Calculated properties

* Mg segregated at the Σ9 (114)[1-10] symmetric tilt grain boundary in bcc Mo, substitutional at the most compressed Mo site, one solute per 0.84 nm²: r²SCAN (remark: this method missed its lab check) segregation energy from a substitutional site in bulk Mo (negative if bound) 0.10 eV